PdZn2Al6 (Immm) | r²SCAN | average partial charge on palladium by Bader partitioning -3.76 e | average partial charge on zinc by Bader partitioning -2.50 e | average partial charge on aluminum by Bader partitioning 1.46 e
Cu4SiP8 (I41/a) | r²SCAN | average partial charge on copper by Bader partitioning 0.30 e | average partial charge on silicon by Bader partitioning 2.10 e | average partial charge on phosphorus by Bader partitioning -0.41 e
Sr2Pt2O7 (Fd-3m) | r²SCAN | average partial charge on strontium by Bader partitioning 1.62 e | average partial charge on platinum by Bader partitioning 1.80 e | average partial charge on oxygen by Bader partitioning -0.98 e
monoclinic B3 Bi1 Cd4 O10 (Cm, monoclinic) | r²SCAN | average partial charge on bismuth by Bader partitioning 2.01 e | average partial charge on cadmium by Bader partitioning 1.37 e | average partial charge on boron by Bader partitioning 2.40 e | average partial charge on oxygen by Bader partitioning -1.47 e